Calculated properties

| formula | space group | system | functional | remark | result |
|---|---|---|---|---|---|
| RuNi₂Pt₂Pd | P4mm | - | r2SCAN meta-GGA | - | N(E) within ~0.4 eV of E_F 1.164 states/eV per atom; spin polarization near the Fermi level -24.11 %; largest atomic spin magnetic moment 0.971 μ_B |
| Pb₄CdS₂Se₃ | R-3m | in the unit cell of Pb₄MgS₂Se₃ | optB88-vdW | doubtful | conduction-band effective mass 0.14 m0 |